{"compound": "monoclinic HfSe2Te2Zr", "space_group": "P2/m, no. 10", "system": "+1.5% [100] uniaxial strain", "method": "r2SCAN+rVV10", "maximum first-shell bond length around zirconium [Å]": 2.901, "average strain perpendicular to the loading direction [%]": -0.132}
{"compound": "chalcopyrite silver aluminum disulfide", "system": "applied [110]–[001] shear of +1.5%", "method": "DFT (PBEsol)", "theoretical bandgap energy [eV]": 1.83, "measured": "unstrained AgAlS2 (chalcopyrite, I-42d): band gap = 3.13 eV"}
{"compound": "CrAl", "space_group": "Pm-3m", "method": "LAK", "remark": "not the ground state", "cell volume per atom [Å³/atom]": 14.3}
{"compound": "cubic FeGa12", "space_group": "Im-3, no. 204", "method": "SevenNet-l3i5 (machine-learned potential)", "C11 [GPa]": 45.04, "C12 [GPa]": 59.42, "C44 [GPa]": -0.71}
{"compound": "tetragonal InPd4SbSn2", "space_group": "I4/mmm, no. 139", "system": "lattice fixed to that of Au4InSn2Sb", "method": "DFT (PBEsol)", "remark": "doubtful", "DOS near EF (about ±0.2 eV) [states/eV per atom]": 0.606}
{"compound": "rhombohedral Al2CHf2", "space_group": "R-3m, no. 166", "method": "rMS-RPBEl", "ΔEf [eV atom⁻¹]": -0.48}
{"compound": "orthorhombic CsKS", "space_group": "Pnma, no. 62", "method": "PET-OMat-S+D3(BJ) (machine-learned potential)", "remark": "without LO-TO splitting", "top zone-centre optical mode [cm-1]": 187}
{"compound": "orthorhombic Mo3Ta3W2", "space_group": "Pmmm, no. 47", "system": "(001) in-plane biaxial strain of +2%", "method": "MACE-MPA-0 (machine-learned potential)", "cell volume per atom [Å³/atom]": 17.0}